According to DFT-r2SCAN, HfNbAu6 in C2/m has a Hf 5d projected DOS at the Fermi level (states/eV per Hf atom) of 1.07, a Nb 4d projected DOS at the Fermi level (states/eV per Nb atom) of 1.69 and an Au 5d projected DOS at the Fermi level (states/eV per Au atom) of 0.11.